Task: estimate the r2SCAN+rVV10 shifted to the HSE06 gap result for CsAcVS4 (space group P21/m).
Answer: refractive index at 589 nm (at 9° from b) 2.19, refractive index at 589 nm (nearly perpendicular to the ab plane) 2.23 and refractive index at 589 nm (at 3° from a) 2.95

Q: What does r2SCAN+U shifted to the HSE06 gap give for SrCr(PO4)2 (space group P-1, No. 2)?
A: The refractive index at 589 nm (at 29° from a) is 1.82, the refractive index at 589 nm (at 14° from c) is 2.06 and the refractive index at 589 nm (at 34° from b) is 2.31.

Q: What does r2SCAN+rVV10 shifted to the HSE06 gap give for Eu2SiSe4 (space group P21/m)?
A: The refractive index at 589 nm (along b) is 2.51, the refractive index at 589 nm (perpendicular to the bc plane) is 2.63 and the refractive index at 589 nm (along c) is 2.83.

Q: What does r2SCAN shifted to the HSE06 gap give for ZnCoON (space group P4/nmm, No. 129)?
A: The refractive index at 589 nm (across c) is 3.00 and the refractive index at 589 nm (along c) is 3.25.

Task: estimate the r2SCAN shifted to the HSE06 gap result for NaCa3IrO6 (space group R-3c, No. 167).
Answer: refractive index at 589 nm (across c) 1.70 and refractive index at 589 nm (along c) 1.41

Q: What does r2SCAN+rVV10 shifted to the HSE06 gap give for Ti2At3Cl3 (space group P-62m, No. 189)?
A: The refractive index at 589 nm (across c) is 2.34 and the refractive index at 589 nm (along c) is 2.56.

Task: estimate the r2SCAN shifted to the HSE06 gap result for AgCdRhF6 (space group P4_2nm, No. 102).
Answer: refractive index at 589 nm (across c) 1.79 and refractive index at 589 nm (along c) 1.80

Q: What does r2SCAN+rVV10 shifted to the HSE06 gap give for Rb3Bi5Cu2S10 (space group Pnnm, No. 58)?
A: The refractive index at 589 nm (along a) is 3.08, the refractive index at 589 nm (along b) is 3.26 and the refractive index at 589 nm (along c) is 3.35.

Task: estimate the r2SCAN shifted to the HSE06 gap result for Mg3As2 (space group P4_2/nmc, No. 137).
Answer: refractive index at 589 nm (across c) 3.03 and refractive index at 589 nm (along c) 3.01

Task: estimate the r2SCAN+rVV10 shifted to the HSE06 gap result for LiBiI4 (space group P2/m, No. 10).
Answer: refractive index at 589 nm (at 40° from c) 2.64, refractive index at 589 nm (along b) 2.72 and refractive index at 589 nm (at 21° from a) 2.78

Task: estimate the r2SCAN+rVV10 shifted to the HSE06 gap result for AuInCl4 (space group I-4, No. 82).
Answer: refractive index at 589 nm (across c) 1.95 and refractive index at 589 nm (along c) 1.94

Q: What does r2SCAN+rVV10 shifted to the HSE06 gap give for CsGeI2Br (space group Cm)?
A: The refractive index at 589 nm (along c) is 2.42, the refractive index at 589 nm (perpendicular to the bc plane) is 3.29 and the refractive index at 589 nm (along b) is 3.38.

Q: What does r2SCAN+rVV10 shifted to the HSE06 gap give for TeSe (space group P1, No. 1)?
A: The refractive index at 589 nm (at 26° from a) is 4.53, the refractive index at 589 nm (at 53° from b) is 4.81 and the refractive index at 589 nm (at 21° from c) is 6.16.

Task: estimate the r2SCAN shifted to the HSE06 gap result for BaH2Te2O8 (space group P2_1/c, No. 14).
Answer: refractive index at 589 nm (along b) 1.78, refractive index at 589 nm (at 39° from a) 1.81 and refractive index at 589 nm (at 40° from c) 1.85

Task: estimate the r2SCAN+rVV10 shifted to the HSE06 gap result for AsO2 (space group P-1, No. 2).
Answer: refractive index at 589 nm (at 36° from b) 1.88, refractive index at 589 nm (at 33° from a) 1.91 and refractive index at 589 nm (at 21° from c) 2.05

Task: estimate the r2SCAN+U shifted to the HSE06 gap result for Fe2Mo2O7(SeO3)2·H2O (space group C2/c).
Answer: refractive index at 589 nm (nearly perpendicular to the ab plane) 2.05, refractive index at 589 nm (along b) 2.21 and refractive index at 589 nm (at 9° from a) 2.22

Q: What does r2SCAN shifted to the HSE06 gap give for K2MoO3S (space group C2/m, No. 12)?
A: The refractive index at 589 nm (along b) is 1.89, the refractive index at 589 nm (at 22° from c) is 1.89 and the refractive index at 589 nm (at 41° from a) is 2.12.

Q: What does r2SCAN+rVV10 shifted to the HSE06 gap give for Li2Cd(CO3)2 (space group R-3, No. 148)?
A: The refractive index at 589 nm (across c) is 1.75 and the refractive index at 589 nm (along c) is 1.57.

Task: estimate the r2SCAN shifted to the HSE06 gap result for scheelite-type RbTcO4 (space group I41/a).
Answer: refractive index at 589 nm (across c) 1.93 and refractive index at 589 nm (along c) 1.92

Q: What does r2SCAN+U shifted to the HSE06 gap give for BaMnMo2O8 (space group R-3, No. 148)?
A: The refractive index at 589 nm (across c) is 2.12 and the refractive index at 589 nm (along c) is 2.05.

Q: What does r2SCAN shifted to the HSE06 gap give for triclinic ZnMoO4?
A: The refractive index at 589 nm (at 27° from c) is 2.01, the refractive index at 589 nm (at 55° from b) is 2.02 and the refractive index at 589 nm (at 36° from b) is 2.04.

Q: What does r2SCAN+U shifted to the HSE06 gap give for Sr2CoIrO6 (space group P-1, No. 2)?
A: The refractive index at 589 nm (at 58° from c) is 2.04, the refractive index at 589 nm (at 12° from b) is 2.24 and the refractive index at 589 nm (at 35° from a) is 2.20.

Q: What does r2SCAN+U shifted to the HSE06 gap give for CaCo2O4 (space group Cmcm, No. 63)?
A: The refractive index at 589 nm (along a) is 2.48, the refractive index at 589 nm (along b) is 2.50 and the refractive index at 589 nm (along c) is 2.87.

Task: estimate the r2SCAN shifted to the HSE06 gap with spin–orbit coupling result for Li3BaSr2BiSb2 (space group Amm2, No. 38).
Answer: refractive index at 589 nm (along a) 3.91, refractive index at 589 nm (along b) 4.09 and refractive index at 589 nm (along c) 4.07

Q: What does r2SCAN shifted to the HSE06 gap give for Li2CoSnS4 (space group Pc)?
A: The refractive index at 589 nm (perpendicular to the ab plane) is 2.23, the refractive index at 589 nm (at 4° from a) is 2.26 and the refractive index at 589 nm (at 4° from b) is 2.27.

Task: estimate the r2SCAN shifted to the HSE06 gap result for Ag2BiF6 (space group C2/m).
Answer: refractive index at 589 nm (at 6° from a) 0.94, refractive index at 589 nm (along b) 1.67 and refractive index at 589 nm (nearly perpendicular to the ab plane) 1.77

Task: estimate the r2SCAN shifted to the HSE06 gap result for Al4SnS7 (space group Pmn21).
Answer: refractive index at 589 nm (along a) 2.31, refractive index at 589 nm (along b) 2.28 and refractive index at 589 nm (along c) 2.34

Q: What does r2SCAN shifted to the HSE06 gap give for Ba(OH)Br (space group Pnma, No. 62)?
A: The refractive index at 589 nm (along a) is 1.77, the refractive index at 589 nm (along b) is 1.81 and the refractive index at 589 nm (along c) is 1.76.

Q: What does r2SCAN+rVV10 shifted to the HSE06 gap give for Ba2Zr6PCl17 (space group I4/m)?
A: The refractive index at 589 nm (across c) is 2.53 and the refractive index at 589 nm (along c) is 2.56.

Q: What does r2SCAN+U shifted to the HSE06 gap give for YCoFeO5 (space group P21/c)?
A: The refractive index at 589 nm (along b) is 2.61, the refractive index at 589 nm (at 3° from a) is 2.78 and the refractive index at 589 nm (nearly perpendicular to the ab plane) is 3.50.

Task: estimate the r2SCAN+rVV10 shifted to the HSE06 gap result for Ta3SeI3Br4 (space group P3m1, No. 156).
Answer: refractive index at 589 nm (across c) 2.72 and refractive index at 589 nm (along c) 2.86

Task: estimate the r2SCAN+rVV10 shifted to the HSE06 gap result for CuInBr4 (space group P-42c, No. 112).
Answer: refractive index at 589 nm (across c) 2.06 and refractive index at 589 nm (along c) 2.11